Simulation summary

Q: What does r²SCAN give for a Si vacancy with 4 added H atoms near the Si₃N₄/Si(001) interface (d_int = 3.8 Å (in Si, from interface #1)) (remark: one site in one model; the defect moves or rebonds away from this site; includes a wider rearrangement of the stack; its rebonding leaves an atom further out short of a bond; not checked against measurements)?
A: The energy to remove 4 H atoms to the free-atom limit, Fermi level at the Si midgap is 12.13 eV.

Q: What does HISS give for a Si vacancy with added 4 H near the interface of SiO2 on 4H-SiC(11-20) (2.3 Å into the 4H-SiC from interface 1) (remark: one site in one model; the defect moves or rebonds away from this site; its rebonding leaves an atom further out short of a bond; not checked against measurements)?
A: The binding energy (positive if bound) relative to 4 free H atoms (Fermi level at the VBM of 4H-SiC) is 11.88 eV and the binding energy (positive if bound) relative to 4 free H atoms (Fermi level at mid-gap of 4H-SiC) is 14.98 eV.